Simulation summary

free-standing brookite TiO$_2$ nanosheet with (210) faces and 6 cation layers, indexed on a 9.2 × 5.4 × 5.1 Å cell, bare; LDA on r2SCAN+rVV10 geometries (remark: not checked against measurements; these methods wrongly put other TiO2 phases below rutile); energy relative to the bulk rutile (P42/mnm) phase: 155.0 meV per cation; energy of the crystal that it was cut from relative to the bulk rutile (P42/mnm) phase: -31.7 meV per cation